Zr2TaB6 [P6/mmm] was studied in DFT-PBEsol, where its mass per unit volume equals 8.163 g/cm3, its mean nearest-neighbour distance equals 2.022 Å, its a-axis lattice constant equals 5.422 Å, its c equals 3.421 Å and its average nearest-neighbor distance at the 12-coordinate Ta site equals 2.475 Å.
Within DFT-r2SCAN, Hg2Zn2Se3Te [R3m] is found to have a mass per unit volume of 6.753 g/cm3, a mean nearest-neighbour distance of 2.572 Å, an a-axis lattice constant of 4.264 Å, a c of 41.99 Å and an average nearest-neighbor distance at the 4-coordinate Hg site of 2.657 Å.
Within DFT-PBEsol, Li<sub>2</sub>SrTiO<sub>4</sub> [#121] is found to have an elastic stiffness constant C<sub>13</sub> of 50.75 GPa, an elastic stiffness constant C<sub>33</sub> of 110.4 GPa, an elastic stiffness constant C<sub>44</sub> of 33.45 GPa, a Poisson's ratio (Voigt–Reuss–Hill average) of 0.295, a polycrystalline longitudinal elastic wave velocity v<sub>l</sub> of 6.116 km s⁻¹ and a polycrystalline shear wave velocity of 3.296 km s⁻¹.
Within DFT-r2SCAN, Sc4AsTe3 [Cmmm] is found to have a formation energy from the elements of -1.41 eV atom⁻¹.
Within r2SCAN+rVV10, RuRh<sub>4</sub>Ti<sub>5</sub> [#123] is found to have a DOS within ~0.2 eV of E<sub>F</sub> of 1.080 states/eV per atom.
Within PET-OMat-S (machine-learned potential), TiCoAl2 [Cmmm] is found to have a volume per atom of 13.9 Å^3/atom.
MoIr<sub>2</sub>Al [#123] was studied in r2SCAN+rVV10, where its DOS within ~0.2 eV of E<sub>F</sub> equals 0.271 states/eV per atom and its mean Fermi velocity ⟨v<sub>F</sub>⟩ equals 7.583 10⁵ m/s.
Co<sub>2</sub>PtNiAlSi [#24] was studied in DFT-PBEsol, where its volume per atom equals 13.2 Å^3/atom.
Cd<sub>3</sub>IrAu<sub>2</sub> [#123] (on the lattice of Mg3IrAu2) was studied in DFT-PBEsol, where its ρλ along the c-axis equals 15.34 10⁻¹⁶ Ω m².
Within DFT-r2SCAN, bromellite (beryllia) (+1% biaxial strain in the (10-10) plane) is found to have a softest optical mode frequency at q = 0 (negative if unstable) of 333.8 cm-1, a κ<sub>l</sub>,avg (300 K) of 306.5 W m-1 K-1, a κ<sub>ph</sub>(300 K) perpendicular to the c axis of 311.7 W m-1 K-1, a lattice thermal conductivity κ<sub>L</sub> along c at 300 K of 296.2 W m-1 K-1 and a directionally averaged lattice thermal conductivity at 300 K without isotope scattering of 313.3 W m-1 K-1. In experiments on unstrained BeO (P63mc), the thermal conductivity is 2.1 W/(cm K) (ceramic, 98% BeO) and the thermal conductivity is 210 W/(m K) (300 K). In experiments on unstrained BeO (bromellite, P63mc), the thermal conductivity is 370 W/(m K) (in the basal plane).
MgCdSSe [#156] was studied in GW (G0W0@PBE), where its calculated band gap equals 2.89 eV.
YCuP [#187] was studied in DFT-r2SCAN, where its DOS within ~0.2 eV of E<sub>F</sub> equals 0.425 states/eV per atom, its mean Fermi velocity ⟨v<sub>F</sub>⟩ equals 4.737 10⁵ m/s, its free-carrier plasma energy averaged over all directions equals 3.916 eV, its intraband plasma energy for polarisation parallel to the basal plane equals 3.994 eV, its c-axis unscreened plasma energy equals 3.753 eV and its ρ<sub>0λ</sub> averaged over transport directions equals 16.33 10⁻¹⁶ Ω m².